We ran HSE06 ΔSCF on r²SCAN geometries on an In atom (neighbours O at 2.08, 2.08, 2.18, 2.18 and 2.25 Å; nearest metal Zn at 2.96 Å; 3.48 Å from the defect) at an O vacancy (charge +2; the missing O was bonded to 2 In and 1 Ga; nearest metals In at 2.5 Å, In at 2.6 Å, Ga at 2.6 Å, Ga at 3.2 Å and Zn at 3.2 Å) in amorphous phase of InGaZnO₄ (3 K/ps quench) (remark: not checked against measurements; a learned potential made the glass; without the cell's charged background, about 0.2 eV higher per unit of positive charge) and found that its In 3d core-level binding energy shift relative to the In average in the defect-free film is 0.05 eV.